Simulation summary

HgPd5Se (P4/mmm), tellurium substituting for selenium (Te_Se), sublattice concentration 1/4 / r²SCAN / lattice constant a: 4.055 Å / lattice constant c: 7.166 Å / mean distance from the doped site to its 8 nearest neighbours: 2.606 Å / change in volume per atom: 1.586 %
IrNi7Pt4 (P-3m1) / GGA-PBEsol / lattice constant a: 2.647 Å / lattice constant c: 24.80 Å
Mn2AlB2 MAB phase (Cmmm), Ga substituting for B, 1 in 10 / r²SCAN / lattice constant a: 3.022 Å / lattice constant b: 11.26 Å / lattice constant c: 3.038 Å / mean distance from the doped site to its 2 nearest neighbours: 2.053 Å / change in volume per atom: 16.03 %
1T-titanium(IV) selenide (P-3m1) / rev-vdW-DF2 / lattice constant a: 3.519 Å / lattice constant c: 5.994 Å; vs expt.: a = 3.54 Å (CdI2 type)